Simulation summary

NaLiCdO2 (C2/m) was studied in PBEsol (remark: doubtful), where its hole mass (harmonic mean over directions) equals 0.780 m_e.